Computed values

vdW-DF-cx gives monoclinic LiYO2 in P21/c (-1.2% biaxial strain in the (001) plane) an electron effective mass of 0.48 mₑ.
GGA-PBEsol gives BaSrTi2O6 in Imm2 an electron effective mass of 0.62 mₑ.
GGA-PBE gives BeAl2O4 in Pnma an electron effective mass of 0.41 mₑ.
GGA-PBE predicts that normal spinel Mg2SnO4 in Fd-3m has an electron effective mass of 0.26 mₑ.
r2SCAN+D3(BJ) gives Cd4Se2STe in Pmm2 (uniaxially strained by +3% along [100]) an electron effective mass of 0.10 mₑ.
GFN1-xTB (tight binding) predicts that Mo4SSe7 in P3m1 (remark: doubtful: it relaxed to a cell whose proportions differ from the given one's by over 8%) has an electron effective mass of 0.89 mₑ.
optB88-vdW gives K2CuAs in Cmcm (under 1.5 GPa pressure) an electron effective mass of 0.39 mₑ.
GGA-PBEsol gives CdB2TiO6 in R-3 an electron effective mass of 2.09 mₑ.
GGA-PBEsol predicts that GeSi5 in Pm has an electron effective mass of 0.32 mₑ.
WC gives Zn2CdGa2GeO8 in Cm (ε = -1.5% along [010], all other strain components zero) an electron effective mass of 0.16 mₑ.
GGA-PBE predicts that ScCu2GaO4 in P-3m1 (under 12 GPa pressure) has an electron effective mass of 0.48 mₑ.
GLLB-SC predicts that TlCl in Cmcm ((100) in-plane biaxial strain of +0.5%) (remark: doubtful) has an electron effective mass of 0.34 mₑ. Experimentally, unstrained TlCl (Pm-3m) has an electron mass of 0.56 m_e (polaron mass, low temperature, cyclotron resonance).